Calculated properties

*MoO2Br2 + *Zn → *MoO2Br + *ZnBr on Mo(110) / harmonic transition-state theory on RPBE//rev-vdW-DF2 (remark: only an estimate, as no saddle converged) / log10 of the forward rate constant in s⁻¹ (200 °C, per site at unit coverages): 0.1 / log10 of the forward rate constant in s⁻¹ (300 °C, per site at unit coverages): 2.4 / log10 of the forward rate constant in s⁻¹ (400 °C, per site at unit coverages): 4.0 / log10 of the backward rate constant in s⁻¹ (300 °C, per site at unit coverages): 3.8
CHCHCHC* → CCHCHC* + H* on Ru(0001) / harmonic transition-state theory on optB88-vdW//rev-vdW-DF2 (remark: the same calculation in rev-vdW-DF2 missed its lab check on barriers) / log10 of the forward rate constant in s⁻¹ (200 °C): 10.5 / log10 of the forward rate constant in s⁻¹ (300 °C): 11.0 / log10 of the forward rate constant in s⁻¹ (400 °C): 11.3 / log10 of the backward rate constant in s⁻¹ (300 °C, per site at unit coverages): 8.3